N vacancy with added OH near the interface of Si3N4 on the polar faces of GaN, interface 1 (Si₃N₄ on Ga-polar GaN(0001)), 1.4 Å into the GaN by r2SCAN meta-GGA (remark: one site in one model; shallow levels aren't counted; the passivant doesn't stay bonded at the defect; includes a wider rearrangement of the stack) -> stable charge state at the VBM of GaN 2 e, stable charge state for the Fermi level at the GaN conduction band minimum 0.00 e
O-vacancy–2H complex near the interface of a SiO₂ overlayer on GaN(11̄00), depth in a-SiO₂ = 0.7 Å, relative to interface 1 by r2SCAN meta-GGA (remark: one site in one model; shallow levels aren't counted; includes a wider rearrangement of the stack) -> stable charge state at the VBM of GaN 2 e, stable charge state for the Fermi level at the GaN conduction band minimum 0.00 e